Within transition-state theory on optB88-vdW//r²SCAN+rVV10 (no better than guessing on published processes), the initial uptake of methoxo(methyl)bis(methylcyclopentadienyl)hafnium with no inhibitor on TiN(111) bearing a full monolayer of O on the next N sites, one third of them capped with H, vs. amorphous SiO<sub>2</sub> at 4.1 OH/nm² (precursor pressure of 10 Pa) (remark: r2SCAN+rVV10 missed its lab check on sticking probabilities; first steps on ideal surfaces, not a film's selectivity; one patch of a glass that a learned potential made; the reference surface relaxed to a lower form; the slab has a lower form; this approach missed its lab check on selectivity; uptake on oxidised TiN may be too low) is found to have a base-10 logarithm of the oxidized-TiN-to-SiO<sub>2</sub> uptake rate ratio at 150 °C of -2.7, a base-10 logarithm of the oxidized-TiN-to-SiO<sub>2</sub> uptake rate ratio at 250 °C of -3.7 and a base-10 logarithm of the oxidized-TiN-to-SiO<sub>2</sub> uptake rate ratio at 350 °C of -4.2.